DFT results

fluorinated monoclinic HfO2(001), with 7.6 bridging F per nm², Br atom (bonded to Hf of the surface) of reacted HBr (split into Br (on Hf) and H (on O)), coverage 0.95 per nm² | r2SCAN+rVV10 (remark: one of several forms of this termination; the surface is metastable, as it has a lower form; other products may be lower) | bromine–hafnium bond distance to the surface: 2.62 Å | vertical distance above the highest heavy atom of the adsorbate-free surface: 1.4 Å